According to HSE06@PBE, a (100) slab of orthorhombic Zn₃O₂S (Imm2, orthorhombic) (3.5 Å thick film) has an ionization potential of 7.53 eV.
At the SCAN level, the (11-20) surface of HgZnSeTe (P3m1) (6.5 Å film) shows an ionization potential of 5.71 eV.
According to WC, a (112̄0) slab of rhombohedral AuGaSTe (R3m, rhombohedral) (8.5 Å thick film) has an ionization potential of 5.32 eV.
At the HSEsol level, a (112̄0) slab of trigonal Al₃NPAs (P3m1, trigonal) (3.7 Å thick film) shows an ionization potential of 6.06 eV.
According to r2SCAN+rVV10, a nanosheet of beta-vanadium(V) oxide (thickness of 2 layers) has an ionization potential of 9.20 eV.
At the PBE level, a (111) slab of cubic silver(I) oxide (5.6 Å thick film) shows an ionization potential of 5.41 eV.
According to PBE0@PBE, a nanosheet of rhombohedral boron nitride (thickness of 4 layers) (remark: doubtful) has an ionization potential of 6.64 eV.
According to LDA, a (0001) slab of hexagonal germania (9.4 Å thick film) has an ionization potential of 8.39 eV.
According to PBE, a (111) slab of cubic lithium oxide (Fm3̄m, cubic) (10.7 Å thick film) has an ionization potential of 3.94 eV.
According to PBE, a (100) slab of wurtzite-derived zinc silicon nitride (13.1 Å thick film) has an ionization potential of 5.63 eV.
At the r2SCAN level, a (001) slab of scheelite lanthanum niobate (14.7 Å thick film) shows an ionization potential of 7.21 eV.
According to PBE, a nanosheet of germanium telluride has an ionization potential of 4.26 eV.